{"formula": "rhombohedral Cs₂Rb₂KCuAs₂", "sg": "R3̄m", "case": "on the lattice of Cs2Rb2KCuSb2", "xc": "r2SCAN meta-GGA", "mean electron effective mass [m_e]": 0.20}
{"formula": "monoclinic Ba₂SrMgS₄", "sg": "P2/m", "xc": "HSE06 hybrid DFT", "mean electron effective mass [m_e]": 0.45}